BN in F-43m, B on N's site, charge +3, spin 1/2, about C1 symmetry, nucleus: B with 3 N at 1.48 to 1.60 Å and 1 B at 1.67 Å, 1.67 Å from the atom with the most spin; r2SCAN on HSE06 geometries (remark: this charge is never the stable one; the sign means little, as η is near 1); C_Q(¹¹B) 1.74 MHz